We ran r²SCAN on vanadium interstitial at the 30° Shockley partial in Si (Fd-3m, No. 227) (Burgers vector 1/6⟨112⟩, line along ⟨110⟩, glide plane (111), core structure: glide set, with its core atoms paired along the line, one defect per 15.4 Å of line) (remark: not checked against measurements) and found that its Fermi level above the bulk VBM at which the defect at the core changes between charge states +2 and +1 is 0.24 eV, its Fermi level above the bulk VBM at which the defect at the core changes between charge states +1 and 0 is 0.53 eV, its charge transition level ε(+2/+1) in the bulk, relative to the VBM is 0.21 eV and its charge transition level ε(+1/0) in the bulk, relative to the VBM is 0.57 eV. We ran r²SCAN on Cu_Ga at the As-core Lomer edge dislocation in GaAs (F-43m, No. 216) (Burgers vector 1/2⟨110⟩, line along ⟨110⟩, glide plane (001), core structure: 5/7 ring, one defect per 16.0 Å of line) (remark: not checked against measurements; the crystal between the cell's cores is strongly sheared) and found that its charge transition level ε(+1/0) in the bulk, relative to the VBM is 0.01 eV, its charge transition level ε(0/-1) in the bulk, relative to the VBM is 0.12 eV and its charge transition level ε(-1/-2) in the bulk, relative to the VBM is 0.40 eV. We ran r²SCAN on the In vacancy at the P core of the 90° Shockley partial in InP (F-43m) (Burgers vector 1/6⟨112⟩, line along ⟨110⟩, glide plane (111), core structure: glide set, with the double-period reconstruction, one defect per 16.7 Å of line) (remark: not checked against measurements; a neighbour fills the vacancy at the core or in the bulk) and found that its charge transition level ε(+3/+1) in the bulk, relative to the VBM is 0.07 eV and its charge transition level ε(+1/-3) in the bulk, relative to the VBM is 0.80 eV. When interstitial Ni at the Ga core of the 60° perfect dislocation in GaP (F-43m, No. 216) (Burgers vector 1/2⟨110⟩, line along ⟨110⟩, glide plane (111), core structure: glide set, with a 5/7 ring and a single period, one defect per 15.4 Å of line) is calculated with r²SCAN (remark: not checked against measurements), the Fermi level above the bulk VBM at which the defect at the core changes between charge states 0 and -1 is 0.90 eV and the charge transition level ε(+1/0) in the bulk, relative to the VBM is 0.22 eV. When Cu_Al substitutional defect at a 30° Shockley partial with Sb core in AlSb (F-43m, No. 216) (Burgers vector 1/6⟨112⟩, line along ⟨110⟩, glide plane (111), core structure: glide set, with its core atoms paired along the line, one defect per 17.5 Å of line) is calculated with r²SCAN (remark: not checked against measurements; includes the potential of a charged line, which depends on the cell), the Fermi level above the bulk VBM at which the defect at the core changes between charge states 0 and -1 is 0.26 eV and the Fermi level above the bulk VBM at which the defect at the core changes between charge states -1 and -2 is 0.64 eV. We ran r²SCAN on Mn_Ge at the perfect screw dislocation in Ge (Fd-3m, No. 227) (Burgers vector 1/2⟨110⟩, line along ⟨110⟩, core structure: glide set, reconstructed with a double period, one defect per 16.1 Å of line) (remark: not checked against measurements) and found that its charge transition level ε(0/-1) in the bulk, relative to the VBM is 0.13 eV and its charge transition level ε(-1/-2) in the bulk, relative to the VBM is 0.29 eV. When N on Si's site at the C core of the 90° Shockley partial in SiC (F-43m) (Burgers vector 1/6⟨112⟩, line along ⟨110⟩, glide plane (111), core structure: glide set, with the double-period reconstruction, one defect per 12.3 Å of line) is calculated with r²SCAN (remark: not checked against measurements), the Fermi level above the bulk VBM at which the defect at the core changes between charge states +1 and 0 is 1.12 eV, the Fermi level above the bulk VBM at which the defect at the core changes between charge states 0 and -1 is 1.55 eV and the charge transition level ε(+1/0) in the bulk, relative to the VBM is 1.35 eV. We ran HSE06 on r2SCAN geometries on beryllium on the aluminum sublattice at the Al core of an undissociated 60° perfect dislocation in AlAs (F-43m, No. 216) (Burgers vector 1/2⟨110⟩, line along ⟨110⟩, glide plane (111), core structure: glide set, with a 5/7 ring and a single period, one defect per 16.1 Å of line) (remark: not checked against measurements; includes the potential of a charged line, which depends on the cell) and found that its Fermi level above the bulk VBM at which the defect at the core changes between charge states +1 and -1 is 0.82 eV. We ran r²SCAN on Cu_Zn substitutional defect at a 30° Shockley partial with S core in ZnS (F-43m, No. 216) (Burgers vector 1/6⟨112⟩, line along ⟨110⟩, glide plane (111), core structure: glide set, unreconstructed, one defect per 15.2 Å of line) (remark: not checked against measurements; includes the potential of a charged line, which depends on the cell) and found that its Fermi level above the bulk VBM at which the defect at the core changes between charge states +1 and 0 is 1.08 eV and its Fermi level above the bulk VBM at which the defect at the core changes between charge states 0 and -1 is 1.44 eV.